ruthenium gallium germanide (Ru3GaGe2) [P-3m1, #164] by r2SCAN meta-GGA -> room-temperature resistivity 8.9 micro-ohm cm
lead tin sulfide (Pb4SnS5) [I4/mmm, #139] by r2SCANh -> magnetic moment per atom 0.00 μB/atom
Cu8Fe2O5(PO4)4 [C2, #5] by r2SCAN+U -> bulk modulus K 109 GPa
TbS (terbium monosulfide) [Pm-3m, #221], wavelength: 633, thickness: 10 by DFT (PBEsol) -> smallest principal plasma frequency ħω_p 5.40 eV, ω_p,mid/ω_p,max (principal values) 1, R at 633 nm 15 %, plasmonic FOM (−Re ε/Im ε) at 633 nm 0.00, L* 49, a* value -6
Bi4Te5S [R-3m], temperature: 600, bands: hse06, carriers: holes, doping: 19 by AMSET without the carriers' screening of phonons (r2SCAN's bands fitted to HSE06's, with spin-orbit coupling) -> AMSET thermopower at 600 K for 10¹⁹ cm⁻³ hole doping 27 uV/K, AMSET-calculated p-type power factor maximized over carrier concentration at 600 K 9.5 μW/(cm K²), doping-optimised p-type AMSET power factor along the most favourable axis at 600 K 12.6 μW/(cm K²), p-type power factor anisotropy at 600 K (AMSET, best-axis peak over worst-axis value at the same doping) 3.5, p-type zT_max at 600 K for an assumed κ_lat 0.42
lanthanum zirconium oxide (LaZr9O20) [P1, #1] by r2SCAN meta-GGA -> bulk modulus K 201 GPa
CeFe3(BO3)4 [R32] by r2SCAN+U -> highest Γ-point phonon frequency without LO–TO splitting 1301 1/cm, strength of the most intense infrared absorption line normalised to the summed strength of all lines 28 %, IR intensity of the strongest mode 6443 km/mol per formula unit, total IR intensity per unit volume 112.07 km/mol per Å³, strongest IR peak wavenumber 1193 1/cm
ordered PtSe0.25S0.75 [I-42m, #121] by r2SCAN meta-GGA -> atomic volume 19.4 Å3/atom